Computed values

compound & system & method & remark & free-surface minus interface segregation energy per solute atom (Rice-Wang, negative = embrittling), with the solute on the Mo fracture surface [eV] & work of separation with solute minus that without, per area (solute on the Mo side of the fracture) [J/m^2] \\
\hline
interfacial In in the Mo(110)/N-TiN(111) coincidence interface (N-terminated TiN) & one solute atom per 0.98 nm², matched at 14:13 surface cells, rotated by 0.8°, TiN strained by 0.2% and -2.7% & r2SCAN & this method missed its lab check; an idealized interface, with no sites tried inside the TiN; the fracture surfaces are metastable & -2.19 & -0.36 \\